Simulation summary

Si (Fd-3m), ordered alloy with Ge on 1 of 16 Si sites, neutral Si<sub>15</sub>Ge supercell, space group F-43m, uniaxial tension along [111], all other stress components relaxed
functional: DFT (r2SCAN)
spacing of the Si-Si neighbours stretched most by the load at 0% strain in tension: 2.362 Å
spacing of the Si-Si neighbours stretched most by the load at 1% strain in tension: 2.377 Å
spacing of the Si-Si neighbours stretched most by the load at 2.5% strain in tension: 2.401 Å
spacing of the Si-Si neighbours stretched most by the load at 5% strain in tension: 2.445 Å
spacing of the Si-Si neighbours stretched most by the load at 7.5% strain in tension: 2.495 Å
spacing of the Si-Si neighbours stretched most by the load at 10% strain in tension: 2.551 Å